{"compound": "Ga-Zn-O in the amorphous phase (Ga:Zn at. ratio 5:1)", "system": "Ga atom (bonded to 5 O; to 6 O without the defect; 3.89 Å from the defect) at an O vacancy (charge +2; the missing O was bonded to 3 Ga; nearest metals Ga at 1.7 Å, Ga at 2.4 Å, Ga at 2.7 Å, Ga at 2.9 Å and Ga at 3.2 Å)", "method": "HSE06 on r2SCAN geometries", "remark": "such values missed their lab check; a learned potential made the glass", "⁷¹Ga quadrupolar coupling constant C_Q [MHz]": -20.5}
{"compound": "In-Ga-O in the amorphous phase (In:Ga at. ratio 1:5)", "system": "Ga atom (bonded to 5 O; 3.63 Å from the defect) at interstitial H (charge -1; as a hydroxyl; nearest metals In at 2.5 Å, Ga at 2.6 Å, Ga at 2.6 Å, In at 3.0 Å and Ga at 3.2 Å)", "method": "r2SCAN", "remark": "such values missed their lab check; a learned potential made the glass; metals trap two of the electrons, and in HSE06 such forms are almost never as stable as charge +1", "⁷¹Ga quadrupolar coupling constant C_Q [MHz]": 25.1, "EFG asymmetry parameter η": 0.61}